(110)-oriented V₂MoH surface (space group I-4m2); DFT-r2SCAN; surface formation energy: 2.8 J/m2